First-principles data

Y4ZnGa3 (Imm2), (010) surface, 8.6 Å film | r2SCAN meta-GGA | workfunction: 3.28 eV
SnPd2Ca (001) (Pmmn), 10.6 Å film | HSE06 hybrid DFT | workfunction: 2.92 eV
Sn4CuNi2 (0001) (R-3m), 8.6 Å film | HSE06 hybrid DFT | workfunction: 4.18 eV
Sn2Co4ScGe4 (001) (I-42m), 4.1 Å film | r2SCAN meta-GGA | workfunction: 4.97 eV
Ir2Hf2La (100) (I4/mmm), 8.9 Å film | r²SCAN+SOC | workfunction: 3.66 eV
ZrTiSn, (001) film, about 8 Å thick (on the ordered crystal's own axes), with Si for the outermost Sn | HSE06 hybrid DFT | workfunction: 3.33 eV
AlAu4Y5 (101) (P4/mmm), 13.9 Å film | DFT-LDA | workfunction: 3.20 eV
Zn5Sc4Ca (110) (P4/mmm), 7.1 Å film | DFT (PBEsol) | workfunction: 3.76 eV